DFT results

| Compound | Space group | Functional | Incompressibility [GPa] |
|---|---|---|---|
| Pb2ZnWO6 (lead zinc tungstate) | Fm-3m | PET-OMAD-S (machine-learned potential) | 148 |
| GePdTi | P-6m2 | PET-OMat-S (machine-learned potential) | 139 |
| Pb5STe4 | R-3m | GFN1-xTB (tight binding) | 100 |
| Cu3PS4 (copper thiophosphate) | P-43m | PET-OMAD-S (machine-learned potential) | 94 |